Relaxed structures from a DFT study of the aqueous cleavage of the Si-N bond of Si(NH2)2-NH in the ring Si(NH2)2NH(SiH2NH)3 (a cluster model of silicon nitride) by OH⁻; 3 further explicit waters

They can include metastable forms and fragments. Learned potentials proposed many of the starting structures.

The reactants' complex (21 H, 6 N, 4 O and 4 Si atoms, charge -1, singlet), relaxed in B3LYP-D4 in a continuum of water:
35
pbc="F F F"
N -0.334 1.389 -2.536
Si 0.25 0.238 -1.381
N 1.717 0.921 -0.765
N -0.886 0.066 -0.105
Si -1.834 -1.313 0.282
N -0.839 -2.534 1.006
Si 0.793 -2.424 1.535
N 1.858 -2.372 0.173
Si 1.494 -2.605 -1.498
N 0.47 -1.338 -2.064
O -1.423 2.569 1.521
O -0.924 0.788 3.393
O 1.193 2.981 1.193
O -1.607 3.498 -0.998
H 0.344 1.758 -3.204
H -1.175 1.122 -3.051
H 2.359 1.311 -1.458
H 2.252 0.31 -0.147
H -1.116 0.911 0.431
H -2.905 -0.858 1.206
H -2.499 -1.918 -0.902
H -1.263 -3.459 1.099
H 1.061 -3.607 2.394
H 1.029 -1.208 2.358
H 2.846 -2.213 0.381
H 0.803 -3.891 -1.779
H 2.814 -2.642 -2.183
H -0.13 -1.57 -2.857
H -1.912 3.247 2.01
H -1.114 1.463 2.66
H -0.223 0.224 3.034
H 0.208 2.88 1.357
H 1.383 2.306 0.499
H -1.549 3.148 -0.061
H -1.141 2.82 -1.541

The products' complex (21 H, 6 N, 4 O and 4 Si atoms, charge -1, singlet), relaxed in B3LYP-D4 in a continuum of water:
35
pbc="F F F"
N 2.324 0.911 -2.035
Si 1.044 1.19 -0.9
N 0.772 2.845 -0.371
N 1.618 0.437 0.56
Si 2.311 -1.124 0.764
N 1.512 -2.373 -0.132
Si -0.154 -2.828 -0.12
N -1.135 -1.477 0.275
Si -2.109 -1.179 1.649
N -1.385 0.034 2.671
O -2.608 1.842 -0.916
O -1.32 2.665 1.525
O -0.424 -0.971 -3.562
O -0.329 0.653 -1.527
H 2.136 1.053 -3.025
H 3.264 1.231 -1.812
H 0.343 3.459 -1.065
H 1.583 3.331 0.017
H 1.219 0.82 1.416
H 3.727 -1.192 0.316
H 2.268 -1.381 2.23
H 2.114 -2.91 -0.758
H -0.445 -3.376 -1.475
H -0.471 -3.892 0.87
H -0.936 -0.657 -0.333
H -2.3 -2.489 2.33
H -3.447 -0.632 1.311
H -0.433 -0.162 2.99
H -1.752 1.387 -1.184
H -1.286 1.746 1.889
H -0.538 2.737 0.912
H -0.367 -0.359 -2.755
H -2.376 2.212 -0.041
H -1.941 0.315 3.482
H -0.479 -1.866 -3.196

An intermediate (21 H, 6 N, 4 O and 4 Si atoms, charge -1, singlet), relaxed in B3LYP-D4 in a continuum of water:
35
pbc="F F F"
N 2.918 -1.451 0.321
Si 1.048 -0.533 0.358
N 0.388 -2.139 0.656
N 1.614 0.438 1.691
Si 0.508 1.533 2.427
N -0.062 2.865 1.478
Si -0.996 2.887 0.024
N -0.241 2.448 -1.467
Si 0.147 0.886 -2.105
N 1.342 -0.046 -1.29
O -0.581 -3.286 -1.731
O -3.018 -1.888 -1.612
O -0.478 0.3 0.354
O -2.636 -1.078 0.777
H 3.664 -0.781 0.117
H 2.975 -2.18 -0.396
H 0.971 -2.834 1.119
H -0.532 -2.14 1.095
H 2.566 0.402 2.046
H -0.636 0.824 3.058
H 1.264 2.176 3.547
H 0.293 3.777 1.765
H -2.297 2.201 0.194
H -1.307 4.34 -0.158
H 0.098 3.236 -2.02
H -1.1 0.117 -2.346
H 0.721 1.17 -3.458
H -1.462 -2.846 -1.754
H -0.16 -2.894 -0.918
H -2.897 -1.536 -0.639
H -2.795 -1.129 -2.172
H -1.338 -0.214 0.53
H -3.361 -0.509 1.073
H 2.219 -0.221 -1.774
H 3.159 -1.895 1.211

An intermediate (21 H, 6 N, 4 O and 4 Si atoms, charge -1, singlet), relaxed in B3LYP-D4 in a continuum of water:
35
pbc="F F F"
N -1.923 -0.664 1.814
Si -0.47 -0.816 0.706
N 0.031 -2.431 1.249
N -1.422 -0.649 -0.774
Si -0.692 -1.08 -2.283
N 0.341 0.107 -3.006
Si 1.762 0.841 -2.359
N 1.598 1.83 -0.935
Si 1.747 1.247 0.703
N 0.356 0.555 1.437
O -1.372 2.239 -0.989
O 1.6 -1.544 3.384
O 0.997 -0.788 -0.518
O -2.856 1.907 1.484
H 1.462 -0.613 3.136
H -2.657 -1.35 1.629
H 0.572 -3.012 0.61
H -0.708 -3.003 1.656
H -2.436 -0.721 -0.705
H -1.837 -1.17 -3.248
H -0.088 -2.438 -2.291
H -0.036 0.56 -3.838
H 2.884 -0.122 -2.227
H 2.174 1.811 -3.42
H 1.875 2.804 -1.065
H 2.963 0.407 0.865
H 2.022 2.494 1.488
H -0.394 2.311 -0.957
H -1.485 1.256 -0.981
H 1.082 -1.998 2.658
H -0.163 1.134 2.093
H 1.659 -1.487 -0.443
H -2.549 0.953 1.622
H -2.347 2.193 0.7
H -1.689 -0.765 2.804

An intermediate (21 H, 6 N, 4 O and 4 Si atoms, charge -1, singlet), relaxed in B3LYP-D4 in a continuum of water:
35
pbc="F F F"
N -0.997 1.832 -1.049
Si -0.627 1.253 0.583
N -1.899 0.57 1.563
N 1.077 1.12 1
Si 2.462 0.305 0.417
N 2.655 -1.238 1.183
Si 1.848 -1.819 2.591
N 0.155 -1.954 2.272
Si -0.54 -2.113 0.712
N -0.512 -0.648 -0.3
O -0.685 2.831 1.354
O 0.948 1.636 -2.965
O -2.545 -0.817 -2.113
O -0.808 -0.411 -4.036
H -1.35 2.788 -1.078
H -1.633 1.238 -1.585
H -2.511 -0.162 1.213
H -2.426 1.198 2.165
H 1.342 1.914 1.583
H 3.637 1.181 0.67
H 2.404 0.051 -1.051
H 3.385 -1.845 0.806
H 1.985 -0.938 3.779
H 2.481 -3.127 2.9
H -0.459 -1.526 2.966
H -1.969 -2.47 0.847
H 0.194 -3.166 -0.026
H 0.287 -0.656 -0.941
H -1.569 3.22 1.364
H 0.297 1.746 -2.201
H 1.695 1.154 -2.578
H -1.353 -0.699 -0.96
H -3.282 -0.19 -2.088
H -1.496 -0.529 -3.298
H -0.189 0.27 -3.701
